First-principles data

NbHfPt2Te8 (C2/m) / rVV10 / theoretical band gap: 0.00 eV
CsNbCl3 (P63/mmc), on the lattice of CsVCl3 / PBEsol+DMFT / long-time d-shell moment in the paramagnet (maximum over sites): 1.991 Bohr magnetons / max. d-shell μ_inst: 2.320 Bohr magnetons
CrPt6Sn (P4/mmm), on the lattice of CrRh6Sn / GGA-PBEsol / average nearest-neighbor distance ⟨d_NN⟩: 2.661 Å / mean bond length between the Pt site and its 12 nearest neighbours: 2.702 Å
Au1 Ca2 Co3 (R-3m) / GGA-PBEsol / C11: 173.3 GPa / C12: 85.60 GPa / C13: 63.75 GPa / C33: 167.6 GPa / C44: 47.89 GPa / Poisson's ratio (Voigt–Reuss–Hill average): 0.303